Calculated properties

Ga2AlN3 (space group Cc) (-2% biaxial strain in the (001) plane) was studied in GGA-PBE, where its maximum first-shell bond length around aluminum equals 1.903 Å and its strain perpendicular to the (001) plane equals 0.800 %. CaSnZr2O6 (space group P4/mmm) was studied in HSE06@PBE, where its calculated lowest direct bandgap equals 4.046 eV. Within LDA, La$_{2}$RuInO$_{6}$ (space group Fm$\bar{3}$m) (remark: doubtful) is found to have a DOS spin polarization near E$_{F}$ of -29.83 %. Within r2SCAN+D3(BJ), ruthenium(VIII) oxide (RuO$_{4}$) (space group P$\bar{4}$3n) is found to have a volume of 15 A^3/atom. GeSi$_{5}$ (space group Imm2) (P = 4 GPa) was studied in LDA, where its volume equals 19 A^3/atom. Within PET-OMat-S (machine-learned potential), VW$_{2}$CN$_{2}$ (space group P3m1) (remark: without LO-TO splitting) is found to have a highest optical phonon frequency at Γ of 687 1/cm. Within rigid-ion Morse (force field), MgZnO$_{2}$ (space group P3m1) (ordered, space group P3m1, 25% unlike pairs) is found to have a volume of 12 A^3/atom. Sc$_{3}$In$_{2}$N$_{5}$ (space group I4/mmm) was studied in GGA-PBEsol, where its formation energy from the elements equals -1.1 eV per atom. In$_{5}$Ga$_{2}$PAs$_{6}$ (space group R3m) (-1.5% biaxial strain parallel to (0001)) was studied in GGA-PBEsol, where its E(ε) − E(0) equals 4.811 meV atom⁻¹ and its avg. in-plane stress (+ = tension) equals -1.946 GPa. WMoO6 (space group Amm2) (-2% biaxial strain in the (001) plane) was studied in GGA-PBE, where its volume equals 14 A^3/atom. nitratine (NaNO3) (space group R-3c) was studied in PBE+D3, where its calculated lowest direct bandgap equals 3.304 eV. KLaHf2O6 (space group Amm2) was studied in GGA-PBE, where its calculated E$_{g}$ equals 3.5 eV. Ag5AuIn2 (space group C222) (+1.6% uniaxial strain along [010]) was studied in PET-OMat-S (machine-learned potential), where its E(ε) − E(0) equals 0.662 meV atom⁻¹ and its uniaxial stress σ (positive in tension) equals 0.642 GPa. CuGaCr2Se6 (space group R3) was studied in HSEsol, where its magnetic moment per atom equals 0.5 Bohr magnetons per atom. Within PET-OMat-S (machine-learned potential), tungsten(VI) oxide (WO$_{3}$) (space group Pm$\bar{3}$m) (+1.6% biaxial strain parallel to (110)) is found to have a lowest zone-centre optic mode frequency (negative when imaginary) of -163.6 1/cm. Within GGA-PBEsol, Cs2HgCl4 (space group P21) (+1.6% biaxial strain in the (010) plane) is found to have an electron band mass of 0.65 m₀. Within optB88-vdW, monoclinic Cr$_{3}$Te$_{4}$ (alternating spin-up and spin-down (010) planes) (remark: doubtful: it includes the strain energy of another functional's geometry) is found to have an energy difference ΔE relative to the ferromagnetically initialised solution of 76.77 meV per Cr atom. Sn$_{2}$ScTaO$_{6}$ (space group Fm$\bar{3}$m) (P = 5 GPa) was studied in LAK, where its harmonic mean of the directional hole effective masses equals 0.439 m₀. Within GGA-PBEsol, ZrTiSi2 (space group Pmc21) is found to have a volume of 16 A^3/atom. Within TPSS, Ag3Bi2PS6 (space group P-3m1) (remark: doubtful) is found to have a D(E) averaged from about 0.4 eV below to about 0.4 eV above E$_{F}$ of 0.084 states/eV per atom. In experiments on TiO2 (anatase, I41/amd), the smallest direct gap is 3.5 eV. TiO2 (space group P3221) was studied in HSEsol, where its calculated lowest direct bandgap equals 4.975 eV. ZnSnO$_{2}$ (space group I4mm) was studied in HSE06@PBE, where its calculated lowest direct bandgap equals 2.050 eV. TaNbC$_{2}$ (space group P4/mmm) (uniaxial strain ε = +1.5% along [110]) was studied in r²SCAN (remark: without LO-TO splitting), where its highest optical phonon frequency at Γ equals 606 1/cm. Experimentally, unstrained MnFe2Al (L21) has a saturation moment per atom of 0.395 μB (spontaneous magnetisation at 4.2 or 5 K). MnFe2Al (space group I4/mmm) (+0.75% biaxial strain in the (100) plane) was studied in GGA-PBE, where its magnetic moment per atom equals 0.0 Bohr magnetons per atom.